First-principles data

| Crystal | Symmetry | System | Method | Remark | Result |
|---|---|---|---|---|---|
| Al2SeS | P-6m2, no. 187 | iron substituting for aluminum (Fe_Al) (next to 1 Al and 3 S), 1 in every 16 substituted | HSE06 | doubtful | calculated widest gap in the density of states around EF 1.022 eV |
| YInN2 | I41/amd, no. 141 | (001)-oriented surface, 7.0 Å thick film | PBE | doubtful: it includes the strain energy of another functional's geometry | surface energy γ 0.87 J m⁻² |